First-principles data

orthorhombic LuOI (lutetium oxyiodide) (#59)
functional: r²SCAN+D4
density: 6.83 g/cm³
formation energy ΔE_cp relative to the most competing phases: 47 meV/atom